Calculated properties

According to r2SCAN, Cu₆BSn₂ (Fm3̄m) has a mean atomic volume of 14 Å3/atom.

At the HSE06 level, LiAgCu (Imm2) (at the lattice parameters of AuAgCu) shows a calculated energy band gap of 0.0 eV.

According to MACE-MPA-0 (machine-learned potential), Nd₃SiN (Pm3̄m) (remark: without LO-TO splitting) has an ω_max(Γ) of 294 cm^-1.

According to vdW-DF2, hafnium molybdate (HfMo₂O₈) (P3̄m1) (biaxially strained by -3.6% in the (0001) plane, cell otherwise fixed) (remark: without LO-TO splitting) has an ω_max(Γ) of 1008 cm^-1.

According to PBEsol, silver aluminium telluride (AgAlTe₂) (Pmn2₁) (remark: without LO-TO splitting) has an ω_max(Γ) of 349 cm^-1.

According to r2SCAN+rVV10, KRb₂Cu₃P₂ (R3̄m) has a mean atomic volume of 25 Å3/atom.

At the HSE06 level, Zn2SeTe (P3m1) (at 2 GPa) shows a calculated energy band gap of 1.5 eV. Measurements on ZnSe0.5Te0.5 (alloy, F-43m) at ambient pressure find a band gap of 2.12 eV.

According to PBEsol, YIn2AlN4 (Pmm2) has a ΔH_f of -0.7 eV per atom.

At the PBEsol level, SrAl2 (I41/amd) (on the lattice of SrZn2) shows a ρλ along the c-axis of 15.91 10⁻¹⁶ Ω m².

At the HSE06 level, BaMg₂CdGa (I4mm) shows a calculated energy band gap of 0.0 eV.

At the HSE06 level, AgTlTe (Pnma) (+1.6% (001) biaxial strain) shows a calculated minimum vertical band gap of 1.208 eV, a strain energy of 1.500 meV/atom and an avg. in-plane stress (+ = tension) of 0.509 GPa.

At the r2SCAN level, TaMo₃ (Immm) (shear strain of +4.5% between the [010] and [001] directions) shows a density of states within about 0.2 eV of the Fermi energy of 0.447 states/eV per atom, a ⟨v_F⟩ of 7.464 10⁵ m/s, a strain energy of 15.51 meV/atom and a tangential stress of 6.853 GPa.

At the HSE06 level, TiWSi₂ (Pmn2₁) (remark: doubtful: it includes the strain energy of another functional's geometry) shows a ΔH_f of -0.4 eV per atom.

At the r2SCAN level, Nb₂V₃Fe (R3̄m) shows a cell parameter a of 5.022 angstrom, a c lattice constant of 11.92 angstrom, a crystallographic density D_x of 7.549 g/cm3, a mean distance to the closest neighbouring atom of 2.594 angstrom, a shortest Fe–neighbor distance in the first coordination shell of 2.459 angstrom and a maximum distance from Fe to its first-shell neighbors of 2.459 angstrom.

According to optB88-vdW, LiHg₂BSe₄ (I4̄) (+3% (001) biaxial strain) has a mean atomic volume of 24 Å3/atom.

According to PBEsol, Ga₂BP₃ (Cmc2₁) (uniaxial strain ε = -0.75% along [010]) has a strain energy of 0.577 meV/atom and a longitudinal stress in uniaxial tension (+) or compression (−) of -1.473 GPa.

According to PBEsol, PbSn₄SeTe₄ (I4mm) (remark: without LO-TO splitting) has an ω_max(Γ) of 129 cm^-1.

At the r2SCAN level, BaMg₂O₃ (Immm) (remark: without LO-TO splitting) shows an ω_max(Γ) of 526 cm^-1.

According to DSH, InAl₃P₄ (Amm2) (at 1.5 GPa) has a calculated minimum vertical band gap of 2.248 eV.

According to HISS, Mn₃Ge (Fm3̄m) has a mean atomic volume of 17 Å3/atom.

At the vdW-DF2 level, MoGeSi (P4/mmm) shows a density of states within about 0.2 eV of the Fermi energy of 0.221 states/eV per atom, a Hill shear modulus of 119.2 GPa, a Hill-averaged Young's modulus of 274.6 GPa, a stiffness matrix element C11 of 268.6 GPa, a stiffness matrix element C12 of 70.15 GPa and a stiffness matrix element C13 of 55.31 GPa.

According to WC, BaTeSe₂ (P4mm) has a B_0 of 42 GPa.

According to LDA, Cu2GeSSe2 (Cmc21) (-1.2% biaxial strain in the (010) plane) (remark: doubtful: the gap is so narrow that the bands may be crossed or inverted) has a calculated energy band gap of 0.1 eV.

According to MN12-SX, C₂HgN₂S₂ (P2₁/c) has a calculated energy band gap of 3.7 eV.